DFT results

compound, symmetry, case, method, remark, "adsorption energy per N atom (against ½ N2, negative if bound, without zero-point energy) [eV]"
scandium trialuminide (Al3Sc), "Pm-3m, No. 221", "isolated 0.61 nm thick (100) slab, 3 atomic layers, both faces Al-terminated, with 6 N atoms/nm² adsorbed in an ordered layer on the top face", PBEsol on rescaled r2SCAN geometries, not checked against measurements, -1.21
ruthenium monoaluminide (RuAl), "Pm-3m, No. 221", "isolated 1.04 nm thick (100) slab, 7 atomic layers, both faces Al-terminated, with 5.6 N atoms/nm² adsorbed in an ordered layer on the top face", RPBE on rescaled r2SCAN geometries, not checked against measurements, 0.30
iridium (Ir), "Fm-3m, No. 225", "isolated 1.16 nm thick (100) slab, 6 atomic layers, with 6.7 N atoms/nm² adsorbed in an ordered layer on the top face", RPBE on rescaled r2SCAN geometries, not checked against measurements, 0.43
molybdenum monophosphide (MoP), "P-6m2, No. 187", "isolated 1.11 nm thick (0001) slab, 7 atomic layers, both faces Mo-terminated, with 5.5 N atoms/nm² adsorbed in an ordered layer on the top face", RPBE on rescaled r2SCAN geometries, not checked against measurements, -1.61
elemental ruthenium (Ru), "P63/mmc, No. 194", "isolated 1.71 nm thick (0001) slab, 8 atomic layers, with 7.9 N atoms/nm² adsorbed in an ordered layer on the top face", RPBE on rescaled r2SCAN geometries, not checked against measurements, -0.29